r2SCAN meta-GGA gives Y$_{3}$Au$_{2}$Ga$_{7}$ (Cmmm, no. 65) an unscreened plasma energy of the conduction electrons of 4.54 eV, a minimum unscreened plasma energy over polarizations of 2.79 eV, a lowest-energy plasmon of 13.90 eV, a −ε$_{1}$/ε$_{2}$ at 633 nm of 0.21, a solar energy absorption of an opaque layer of 38 % and a daylight transmittance of a 10 nm film of 21 %.

r²SCAN+rVV10 gives Nb$_{2}$PtSe$_{4}$S$_{2}$ (C2/m, no. 12) an unscreened plasma energy of the conduction electrons of 2.28 eV, a minimum unscreened plasma energy over polarizations of 0.41 eV, a lowest-energy plasmon of 21.09 eV, a solar energy absorption of an opaque layer of 63 %, a daylight transmittance of a 10 nm film of 42 % and a hyperbolic window width of 0.24 eV.